1. ScYLi2Te4 (P2/m): r2SCAN+rVV10 shifted to the HSE06 gap refractive index at long wavelengths 2.86, electronic permittivity 8.18, refractive index at 589 nm 3.46, birefringence at long wavelengths 0.182, birefringence at 589 nm 0.526, onset of direct absorption at 1 per μm 2.19 eV
2. Al2CdGeO6 (C2/c): r2SCAN shifted to the HSE06 gap onset of direct absorption at 1 per μm 4.12 eV, theoretical onset above band gap 0.07 eV, onset of direct absorption at 10 per μm 5.79 eV, direct absorption at 589 nm 0.00 per μm, efficiency of an ideal solar cell 0.5 μm thick by direct absorption 0.0 %
3. AlLaS3 (Pna21): r²SCAN electron mass (along c) 1.2 m_e, electron mass (along a) 1.5 m_e
4. HgYRbTe3 (Cmcm): r2SCAN+rVV10 shifted to the HSE06 gap refractive index at 589 nm (along a) 3.11, refractive index at 589 nm (along b) 2.94, refractive index at 589 nm (along c) 3.27